[r²SCAN] (011)-oriented orthorhombic Mo3Y2O12 surface (Pbcn), top layer 2 O (out of 3 O), then Mo (out of MoO), O (out of MoO), O, O, O, O, O (out of 3 O), O, Y2Mo2, 6 O, Y2Mo2, O, 3 O, O, O, O, O, MoO, MoO, O, O, O, O, 3 O and O, from the bulk band edges: ionization potential (IP) = 8.52 eV
[HSE06] (010)-oriented monoclinic CdCu2GeSe3S surface (Cm), top layer CdGeSeS, then CuSe, from the bulk band edges: E_vac − E_CBM = 4.53 eV